Computed values

A complex of a Ba substitutional on Hf and a Zr substitutional on Hf in monoclinic HfO2 (P2_1/c) (charge -1, spin 1/2, about C1 symmetry, nucleus: Hf with 7 O at 1.98 to 2.31 Å, 2.29 Å from the atom with the most spin) was studied in HSE06 (remark: this charge is never the stable one), where its integrated spin magnetization in the atom's Voronoi volume equals -0.013 electrons, its s contribution to the site's PAW-sphere spin magnetisation equals -0.001 electrons, its integrated p spin density inside the atomic PAW sphere equals -0.001 electrons and its Nd↑ − Nd↓ in the atom's PAW sphere equals -0.012 electrons. An Ir interstitial defect in 4H-CSi (4H polytype, charge +2, spin 1/2, about Cs symmetry, nucleus: Si with 4 C at 1.87 to 1.88 Å, 3.76 Å from the atom with the most spin) was studied in HSE06 (remark: this charge is never the stable one; sensitive to the k-mesh), where its integrated spin magnetization in the atom's Voronoi volume equals 0.022 electrons, its s contribution to the site's PAW-sphere spin magnetisation equals 0.002 electrons, its integrated p spin density inside the atomic PAW sphere equals 0.004 electrons and its Nd↑ − Nd↓ in the atom's PAW sphere equals 0.005 electrons.